Ru_i in amorphous Sc<sub>2</sub>O<sub>3</sub>, in charge state +3, E<sub>F</sub> = (E<sub>VBM</sub> + E<sub>CBM</sub>)/2, averaged over the most favourable site per cell
functional: HSE06 on r2SCAN geometries
remark: not checked against measurements; a learned potential made the glass
dissolution energy with respect to a free Ru atom: -3.08 eV

gaseous InCl2(NC4H8), name: dichloro(pyrrolidino)indium
functional: G0W0@ωB97X-D3(BJ)//ωB97X-D3(BJ)
remark: not checked against measurements
binding energy of occupied level 20, counted from the highest, with levels of like energy grouped: 23.9 eV
binding energy of occupied level 21, counted from the highest, with levels of like energy grouped: 24.3 eV
binding energy of occupied level 22, counted from the highest, with levels of like energy grouped: 25.6 eV
binding energy of occupied level 23, counted from the highest, with levels of like energy grouped: 25.6 eV
binding energy of occupied level 24, counted from the highest, with levels of like energy grouped: 25.9 eV
binding energy of occupied level 25, counted from the highest, with levels of like energy grouped: 25.9 eV

amorphous InGaZnO_x (In/Ga/Zn molar ratio 1/4/1), 12 In atoms, quenched, defect-free, sample ID 4
functional: HSE06 on r2SCAN geometries
remark: such values missed their lab check, which had only other elements; a learned potential made the glass
mean absolute C_Q(¹¹⁵In) (all sites): 212 MHz
mean indium-115 quadrupolar coupling magnitude C_Q for the 3 atoms with 5 oxygen nearest neighbours: 261 MHz
mean indium-115 quadrupolar coupling magnitude C_Q for the 9 atoms with 6 oxygen nearest neighbours: 195 MHz

lone O ad-atom on Mg(0001)
functional: GGA-PBEsol
remark: not checked against measurements
adatom adsorption energy E<sub>ads</sub> (gas-phase atom as zero, negative if bound): -7.794 eV

α-quartz SiO2 (space group P3221), Ir on Si's site, charge -1, spin 1, about C2 symmetry, nucleus: O with 1 Si at 1.60 Å and 1 Ir at 1.94 Å, 1.94 Å from the atom with the most spin, mean of 2 alike
functional: DD-PBE0 on HSE06 geometries
isotropic part of the ¹⁷O hyperfine tensor: -4.22 MHz
¹⁷O dipolar hyperfine coupling T (A∥ = a<sub>iso</sub> + 2T): -7.39 MHz
integrated spin magnetization in the atom's Voronoi volume: 0.134 electrons

SiH<sub>3</sub>Cl* → SiH<sub>3</sub>* + Cl* on Co/Si-terminated CoSi(100) with 3.2 Me-amd per nm², 1.56 nm² cell, Me-amd: N,N'-dimethylacetamidinate
functional: rev-vdW-DF2
remark: this method missed its lab check on clean surfaces' barriers; the surface itself rearranges; the layer rearranges into a higher form than its reference, and a lower one may exist; it may split as it lands; the layer has a lower arrangement that the search missed
activation barrier relative to the adsorbed reactant: 0.60 eV

uncovered (111) face of copper, F atom (bonded to C; one of 3 alike) of intact adsorbed CF3I, adsorbed at a surface density of 1.14 × 10¹⁴ per cm²
functional: r2SCAN on r2SCAN+rVV10 geometries
ground-state QTAIM charge of F: -0.65 e

indium gallium oxide (amorphous, 2 In per 1 Ga), In atom (with a share of the trapped electrons; neighbours O at 2.18, 2.18, 2.18 and 2.21 Å; nearest metal In at 2.82 Å; 1.88 Å from the defect) at an O vacancy with one H 2.6 Å away (charge -1; as H on metal; the missing O was bonded to 2 In and 1 Ga; the metals nearest to the vacant site are In at 1.4 Å, In at 1.9 Å, Ga at 2.2 Å, In at 3.4 Å and In at 3.4 Å)
functional: LAK on r2SCAN geometries
remark: such values missed their lab check, which had only other elements; a learned potential made the glass; metals trap two of the electrons, and in HSE06 such forms are almost never as stable as charge +1
C_Q(¹¹⁵In): 285 MHz
electric-field-gradient (EFG) asymmetry η: 0.76

4H-SiC, substitutional sulfur impurity at the carbon site paired with a substitutional sulfur impurity at the carbon site, 4H polytype, charge +1, spin 1/2, on the hexagonal site of C and the quasi-cubic site of C, about Cs symmetry, nucleus: Si with 4 C at 1.88 to 1.89 Å, 2.71 Å from the atom with the most spin
functional: PBEsol on HSE06 geometries
integrated spin magnetization in the atom's Voronoi volume: 0.046 electrons

CH<sub>3</sub>CH<sub>2</sub>I* → CH<sub>2</sub>CH<sub>2</sub>I* + H* step on ruthenium(0001) carrying 3.1 preadsorbed N,N'-dimethylacetamidinate (Me-amd) ligands per nm², 1.59 nm² cell, Me-amd: N,N'-dimethylacetamidinate
functional: harmonic transition-state theory on r2SCAN+rVV10//rev-vdW-DF2
remark: the same calculation in rev-vdW-DF2 missed its lab check on clean surfaces' barriers; any barrier to entering the layer is left out; only an estimate, as no saddle converged; may be too fast, as any rise to the separated fragments isn't counted; a reactant or product has no intact minimum; further bonds break past the saddle
log10 of the unblocked reaction probability per gas-surface encounter at 300 °C (no blocking by the layer): -1.4

tetragonal rutile SnO<sub>2</sub>, substitutional carbon impurity at the oxygen site, N↑ − N↓ equivalent to 0 μB at q = +6 and 1 μB at q = +5
functional: DD-r2SCAN
remark: it has rearranged away from the named sites; the same atoms are lower as another defect; one charge is never the lowest (negative U); an unsure charge correction; such values missed their lab check
lattice relaxation energy in charge state +6, starting from the relaxed structure of charge state +5: 1.02 eV
Huang–Rhys factor on the q = +6 potential energy surface, starting from the q = +5 structure: 36
ħΩ (charge +6, +6/+5 configuration coordinate): 23 meV
ħΩ (charge +5, +6/+5 configuration coordinate): 21 meV
full width at half maximum of the emission band at 0 K for hole capture at charge +5: 0.48 eV

B_i at the tetragonal MoSi<sub>2</sub>(110)/N-terminated WC-type TaN(0001) coincidence-lattice interface, 1 solute per 0.71 nm², 4:9 surface unit cell match, twist angle 0.1°, TaN strain 2.8% and 2.5%
functional: RPBE
remark: not checked against measurements; an idealized interface, with no sites tried inside the TaN
energy of the solute at its most stable segregation site minus that at an interstitial site in bulk MoSi<sub>2</sub>: -2.46 eV